Calculated properties

clean GaAs(111)B-2×2, neutral Se atom on As's site, 1.66 nm² cell
functional: HSE06-D3(BJ)//r2SCAN+rVV10
remark: r2SCAN+rVV10 missed its lab check
segregation energy from the fifth atomic layer to the top atomic layer (a threefold site) (negative if favourable): -0.58 eV

clean GaAs (111)B substrate with the (2×2) surface structure, neutral O atom on As's site, cell cross-section 1.66 nm² parallel to the surface
functional: HSE06-D3(BJ)//r2SCAN+rVV10
remark: r2SCAN+rVV10 missed its lab check; includes a rearrangement of the surface; its electronic state is in doubt
segregation energy from the fifth atomic layer to the top atomic layer (a threefold site) (negative if favourable): -0.89 eV
segregation energy from the fifth atomic layer to the third atomic layer (negative if favourable): -0.49 eV